DFT results

O3PtSr (P63mc); PET-MAD-S 1.6 (machine-learned potential); elastic stiffness constant C44 5.40 GPa; ν (Hill average) 0.349
Cu2Hg2MgSr (P-3m1); PET-OMAD-S (machine-learned potential); elastic stiffness constant C44 19.00 GPa; ν (Hill average) 0.329; isotropic aggregate VP 3.179 km s⁻¹; transverse wave speed cT in a polycrystalline solid 1.604 km s⁻¹; ΘD (elastic) 194.3 K
BaPdO3 (P63mc); MACE-MPA-0 (machine-learned potential); elastic stiffness constant C44 16.75 GPa; ν (Hill average) 0.302; isotropic aggregate VP 4.046 km s⁻¹; transverse wave speed cT in a polycrystalline solid 2.157 km s⁻¹; ΘD (elastic) 285.2 K
As4BeCdGe2 (I-4); PET-OMAD-S (machine-learned potential); elastic stiffness constant C44 44.03 GPa; ν (Hill average) 0.275; isotropic aggregate VP 4.538 km s⁻¹; transverse wave speed cT in a polycrystalline solid 2.529 km s⁻¹; ΘD (elastic) 298.3 K
ordered SnSe0.2Te0.8 (R-3m); PBEsol; elastic stiffness constant C44 50.15 GPa; ν (Hill average) 0.245; isotropic aggregate VP 3.676 km s⁻¹; transverse wave speed cT in a polycrystalline solid 2.136 km s⁻¹; ΘD (elastic) 227.0 K
NbNi4 (I4/m); MACE-MPA-0 (machine-learned potential); elastic stiffness constant C44 117.7 GPa; ν (Hill average) 0.322; isotropic aggregate VP 5.994 km s⁻¹; transverse wave speed cT in a polycrystalline solid 3.074 km s⁻¹; ΘD (elastic) 445.1 K
ordered InP0.2Sb0.8 (R3m); PET-OMAD-S (machine-learned potential); elastic stiffness constant C44 18.41 GPa; ν (Hill average) 0.298; theoretical Vickers hardness (Hv, empirical model) 3.095 GPa; isotropic aggregate VP 3.583 km s⁻¹; transverse wave speed cT in a polycrystalline solid 1.921 km s⁻¹; ΘD (elastic) 199.8 K
Ta5NbN6 (P-6); PET-OMAD-S (machine-learned potential); elastic stiffness constant C44 198.4 GPa; ν (Hill average) 0.251; isotropic aggregate VP 6.263 km s⁻¹; transverse wave speed cT in a polycrystalline solid 3.612 km s⁻¹; ΘD (elastic) 532.7 K
AsCdSeY (R3m); PET-OMat-S (machine-learned potential); elastic stiffness constant C44 5.21 GPa; ν (Hill average) 0.418; isotropic aggregate VP 3.337 km s⁻¹; transverse wave speed cT in a polycrystalline solid 1.252 km s⁻¹; ΘD (elastic) 132.8 K
Ag2GaLuS4 (I-4); MACE-MPA-0 (machine-learned potential); elastic stiffness constant C44 17.53 GPa; ν (Hill average) 0.382; isotropic aggregate VP 3.628 km s⁻¹; transverse wave speed cT in a polycrystalline solid 1.583 km s⁻¹; ΘD (elastic) 183.7 K
hexagonal close-packed Ca; PET-OMAD-S (machine-learned potential); elastic stiffness constant C44 7.43 GPa; highest Γ-point phonon frequency of the simulation cell 155.2 1/cm; ν (Hill average) 0.306; isotropic aggregate VP 4.170 km s⁻¹; transverse wave speed cT in a polycrystalline solid 2.203 km s⁻¹; ΘD (elastic) 213.3 K [lab value: Ca (Fm-3m): Poisson's ratio 0.31 (348 K); Ca (fcc (A1), Fm-3m): transverse speed of sound 2210 m/s (348 K); Ca (phase not stated): Debye temperature 230 K (approximate value); Ca (α (Cu type, fcc), Fm-3m): longitudinal speed of sound 4180 m/s]
CRh2RuY (P4/mmm); PET-OMat-S (machine-learned potential); elastic stiffness constant C44 119.3 GPa; ν (Hill average) 0.281; isotropic aggregate VP 5.999 km s⁻¹; transverse wave speed cT in a polycrystalline solid 3.312 km s⁻¹; ΘD (elastic) 451.4 K
CoGaGe (F-43m); LDA; elastic stiffness constant C44 52.92 GPa; ν (Hill average) 0.359; isotropic aggregate VP 5.261 km s⁻¹; transverse wave speed cT in a polycrystalline solid 2.470 km s⁻¹; ΘD (elastic) 342.6 K
Sr2AuCuAs2 (P-6m2); PET-MAD-S 1.6 (machine-learned potential); elastic stiffness constant C44 34.18 GPa; ν (Hill average) 0.229; isotropic aggregate VP 4.010 km s⁻¹; transverse wave speed cT in a polycrystalline solid 2.379 km s⁻¹; ΘD (elastic) 273.4 K
AlH5Tl2 (P4/mmm); PET-OMAD-S (machine-learned potential); elastic stiffness constant C44 12.27 GPa; ν (Hill average) 0.276; isotropic aggregate VP 2.833 km s⁻¹; transverse wave speed cT in a polycrystalline solid 1.575 km s⁻¹; ΘD (elastic) 213.3 K
CaO3Zr (R3c); SevenNet-0+D3(BJ) (machine-learned potential); elastic stiffness constant C44 68.23 GPa; ν (Hill average) 0.301; isotropic aggregate VP 7.281 km s⁻¹; transverse wave speed cT in a polycrystalline solid 3.886 km s⁻¹; ΘD (elastic) 543.9 K